DFT results

compound	symmetry	case	method	remark	result
CaAlB3O7	Cmme	holes	HSE06+SOC	-	Seebeck coefficient at 300 K (doping 1e+18 per cm³) 753 μV/K; Seebeck coefficient at 300 K (doping 1e+19 per cm³) 554 μV/K; Seebeck coefficient at 300 K (doping 1e+20 per cm³) 356 μV/K; Seebeck coefficient at 300 K (doping 1e+21 per cm³) 158 μV/K
tetragonal Sr6N2Te3	I4/mmm, no. 139	mobile holes (h⁺)	HSE06+SOC	-	Seebeck coefficient at 300 K (doping 1e+18 per cm³) 575 μV/K; Seebeck coefficient at 300 K (doping 1e+19 per cm³) 380 μV/K; Seebeck coefficient at 300 K (doping 1e+20 per cm³) 206 μV/K; Seebeck coefficient at 300 K (doping 1e+21 per cm³) 73 μV/K
cubic Cd7HgTe8	F-43m, no. 216	conduction electrons	r2SCAN+SOC	The undoped crystal's own electrons and holes change the coefficient by 10 μV/K or more up to 10¹⁸ per cm³ at 900 K, and the second set's often at heavier doping and lower temperature too. Those values hang on the gap, and on giving electrons and holes the same relaxation time. r2SCAN usually makes a gap too narrow. HSE06 gives these bands a gap of 1.00 eV	Seebeck coefficient at 300 K (doping 1e+18 per cm³) -170 μV/K; Seebeck coefficient at 300 K (doping 1e+19 per cm³) -55 μV/K
monoclinic In3AsSe3	Cm, no. 8	conduction electrons	HSE06+SOC	-	Seebeck coefficient at 300 K (doping 1e+18 per cm³) -225 μV/K; Seebeck coefficient at 300 K (doping 1e+19 per cm³) -76 μV/K; Seebeck coefficient at 300 K (doping 1e+20 per cm³) -22 μV/K